{"formula": "amorphous In-Ga-O with In:Ga = 3:1", "case": "O vacancy with one H 3.9 Å away (charge 0; as H on metal; the missing O was bonded to 1 In and 2 Ga; the metals nearest to the vacant site are Ga at 1.4 Å, In at 2.2 Å, In at 2.5 Å, In at 2.6 Å and In at 3.6 Å)", "xc": "r²SCAN", "remark": "not checked against measurements; a learned potential made the glass; this form is never the stable one in HSE06", "standard deviation of the full EPR spectrum due to In, Ga and H hyperfine splittings [mT]": 70.5, "standard deviation of the full EPR spectrum due to In, Ga and H hyperfine splittings excluding the largest-contributing nucleus [mT]": 52.7, "spin delocalization (participation ratio, fraction of the ~180-atom cell)": 0.053}
{"formula": "amorphous Ga-Zn-O with Ga:Zn = 2:1", "case": "O vacancy (charge +1; the missing O was bonded to 2 Ga and 2 Zn; nearest metals Zn at 1.8 Å, Zn at 1.8 Å, Ga at 2.1 Å, Ga at 2.4 Å and Ga at 3.5 Å)", "xc": "LAK on r2SCAN geometries", "remark": "not checked against measurements; a learned potential made the glass; this form is never the stable one in HSE06", "standard deviation of the full EPR spectrum due to In, Ga and H hyperfine splittings [mT]": 3.4, "standard deviation of the full EPR spectrum due to In, Ga and H hyperfine splittings excluding the largest-contributing nucleus [mT]": 2.8, "spin delocalization (participation ratio, fraction of the ~170-atom cell)": 0.049}
{"formula": "amorphous InGaZnO4 quenched at 270 K/ps", "case": "O vacancy holding one H (charge 0; as H on metal; the missing O was bonded to 2 In and 1 Zn; nearest metals In at 2.0 Å, Zn at 2.1 Å, In at 2.6 Å, Ga at 3.2 Å and Ga at 3.3 Å)", "xc": "LAK on r2SCAN geometries", "remark": "not checked against measurements; a learned potential made the glass; it may ionize in a larger cell; this form is never the stable one in HSE06", "standard deviation of the full EPR spectrum due to In, Ga and H hyperfine splittings [mT]": 680.9, "standard deviation of the full EPR spectrum due to In, Ga and H hyperfine splittings excluding the largest-contributing nucleus [mT]": 41.2, "spin delocalization (participation ratio, fraction of the ~170-atom cell)": 0.031}
{"formula": "amorphous In-Ga-Zn oxide (In:Ga:Zn = 2:3:1)", "case": "O vacancy with one H 2.3 Å away (charge 0; as H on metal; the missing O was bonded to 2 In and 1 Ga; the metals nearest to the vacant site are Ga at 1.6 Å, In at 1.9 Å, In at 3.3 Å, In at 3.4 Å and Ga at 3.6 Å)", "xc": "r²SCAN", "remark": "not checked against measurements; a learned potential made the glass; this form is never the stable one in HSE06", "standard deviation of the full EPR spectrum due to In, Ga and H hyperfine splittings [mT]": 200.6, "standard deviation of the full EPR spectrum due to In, Ga and H hyperfine splittings excluding the largest-contributing nucleus [mT]": 38.4, "spin delocalization (participation ratio, fraction of the ~170-atom cell)": 0.046}
{"formula": "amorphous Ga-Zn-O with Ga:Zn = 5:1", "case": "O vacancy holding one H (charge 0; as H on metal; the missing O was bonded to 2 Ga and 2 Zn; nearest metals Zn at 1.8 Å, Ga at 1.9 Å, Ga at 2.0 Å, Zn at 2.2 Å and Ga at 3.3 Å)", "xc": "LAK on r2SCAN geometries", "remark": "not checked against measurements; a learned potential made the glass; it may ionize in a larger cell; this form is never the stable one in HSE06", "standard deviation of the full EPR spectrum due to In, Ga and H hyperfine splittings [mT]": 163.2, "standard deviation of the full EPR spectrum due to In, Ga and H hyperfine splittings excluding the largest-contributing nucleus [mT]": 11.7, "spin delocalization (participation ratio, fraction of the ~170-atom cell)": 0.024}